r2SCAN meta-GGA predicts that ordered Ba0.5Ca1.5Ge in Pmc2_1 has a √⟨u_a²⟩ of Ge at 298 K of 0.116 Å, a √⟨u_b²⟩ of Ge at 298 K of 0.110 Å and a u_rms,∥c(Ge, 298 K) of 0.117 Å.

r2SCAN meta-GGA predicts that B-Nb2O5 has a √⟨u_a²⟩ of Nb at 298 K of 0.065 Å, a √⟨u_b²⟩ of Nb at 298 K of 0.063 Å, a u_rms,∥c(Nb, 298 K) of 0.061 Å, a √⟨u_a²⟩ of O at 298 K of 0.080 Å, a √⟨u_b²⟩ of O at 298 K of 0.081 Å and a u_rms,∥c(O, 298 K) of 0.083 Å.